DFT results

When a neutral Ga vacancy (site 1 of 4) in MgIn2Ga9 (space group P4/mmm) (24-atom cell) is calculated with PBEsol, the mean outward relaxation of the nearest neighbours around the defect is -0.054 Å and the maximum host-atom displacement Δr_max is 0.373 Å.
We ran PBEsol+D3(BJ) on the (110) surface plane of La2OSe2 (space group No. 36) (16.1 Å slab) and found that its E_vac − E_VBM is 4.67 eV.